Calculations on KAlAs2 (Fmmm, No. 69) with r2SCAN+rVV10 yield a formation energy of -0.39 eV/atom.

With r2SCAN+rVV10, we obtain for S3Br2 (P2/c) a formation energy of 0.02 eV/atom.

Calculations on NbTe2 (R-3m, No. 166) with r2SCAN+rVV10 yield a formation energy of -0.51 eV/atom.

Calculations on Tl3CuSn2Se3S3 (P63, No. 173) with r2SCAN yield a formation energy of -0.42 eV/atom.

With r2SCAN, we obtain for Mg2PdGa (F-43m) a formation energy of -0.40 eV/atom.

Calculations on Ba2GaO3F (I4mm, No. 107) with r2SCAN+rVV10 yield a formation energy of -2.99 eV/atom.

Calculations on LiSi2P3 (Imm2) with r2SCAN yield a formation energy of -0.37 eV/atom.

Calculations on NbSe2I2 (P-1, No. 2) with r2SCAN+rVV10 yield a formation energy of -0.68 eV/atom.

With BEEF-vdW, we obtain for beta-Sc(IO3)3 a formation energy of -0.94 eV/atom.

With r2SCAN, we obtain for ZrCo3B2 (P6/mmm, No. 191) a formation energy of -0.47 eV/atom.

With r2SCAN, we obtain for LaY2Al2 (Cmmm) a formation energy of -0.31 eV/atom.

With r2SCAN+rVV10, we obtain for CsHS (I4/m, No. 87) a formation energy of -0.97 eV/atom. In the lab, CsHS (Pm-3m) shows a formation enthalpy of -263 kJ/mol (298 K).

With r2SCAN, we obtain for Hf3F11 (P1) a formation energy of -3.93 eV/atom.

Calculations on Cs2Pb2Si4O11 (C2) with r2SCAN yield a formation energy of -2.53 eV/atom.

Calculations on ThMg2Ge2 (P-3m1, No. 164) with r2SCAN+rVV10 yield a formation energy of -0.59 eV/atom.

Calculations on Ba4PtHg3 (P4/mmm, No. 123) with r2SCAN+rVV10 yield a formation energy of -0.64 eV/atom.